Computed values

When the sodium cadmium titanium oxide Na2CdTiO4 in #82 is calculated with HSE06, the calculated band gap is 4.4 eV.